Calculated properties

Task: estimate the r2SCAN result for an interstitial Co atom in a-SiOₓ (x = 1.75) (defect charge +2, energetically preferred site of each cell, arithmetic mean over cells) (remark: this method missed its lab check; the glass is a bond-switching model).
Answer: distance from Co to its nearest atom 1.97 Å

Q: What does r2SCAN give for an extra Co atom in amorphous Hf2Si2O5N2 (charge -1, mean over cells' lowest sites) (remark: this method missed its lab check; a learned potential made the glass)?
A: The distance from Co to its nearest atom is 2.02 Å.

Task: estimate the r2SCAN result for interstitial Co in amorphous Ge₂As₃Se₅ (defect charge +3, energetically preferred site of each cell, arithmetic mean over cells) (remark: this method missed its lab check; a learned potential made the glass; the guest binds to a flaw of the glass in some cells; charge or spin leaves the guest in some cells).
Answer: distance from Co to its nearest atom 2.34 Å

Task: estimate the r2SCAN result for interstitial Co in amorphous WO₃ (defect charge +2, energetically preferred site of each cell, arithmetic mean over cells) (remark: this method missed its lab check; a learned potential made the glass).
Answer: distance from Co to its nearest atom 1.91 Å